DFT results

tetragonal IrRhGa8Al2 [I422, no. 97] was studied in HSE06, where its calculated band gap E_g equals 0.00 eV. monoclinic Be2Zn3SSe4(010) [Cm, no. 8] (3.8 Å film) was studied in HSE06, where its calculated lowest direct bandgap equals 4.021 eV. Within r2SCAN, orthorhombic CrMoB2 [Amm2, no. 38] is found to have an average DOS within approximately ±0.4 eV of the Fermi level of 0.541 states/eV per atom and a formation energy referenced to the Cmcm phases of CrB and MoB of 32.80 meV/atom. trigonal MgCdSSe(11-20) [P3m1, no. 156] (8.3 Å film) was studied in PET-MAD-S 1.6+D3(BJ) (machine-learned potential), where its E_surf equals 0.57 J/m². Within r2SCAN, trigonal Ta2NbC3 [P-3m1, no. 164] is found to have a calculated band gap E_g of 0.00 eV. A neutral Al vacancy (site 1 of 4) in Sr3CaAl8 [P3m1] (36-atom cell) was studied in BEEF-vdW, where its average DOS within approximately ±0.4 eV of the Fermi level equals 0.495 states/eV per atom. Within SevenNet-l3i5 (machine-learned potential), trigonal Mg6PtAg2 [P-3m1, no. 164] (remark: without LO-TO splitting) is found to have a highest Γ-point phonon frequency of 261 1/cm. A (100) film of CaAl2Se4 (about 7 Å thick (on the ordered crystal's own axes), with S for the outermost Se) was studied in TASK, where its IP equals 6.75 eV.